First-principles data

Calculations on La₂Se₃S (Imm2) with HSE06 hybrid DFT (remark: doubtful: it includes the strain energy of another functional's geometry) yield an excess enthalpy over a mechanical mixture of Immm LaSe₂ and Immm LaS₂ of 28.33 meV/atom.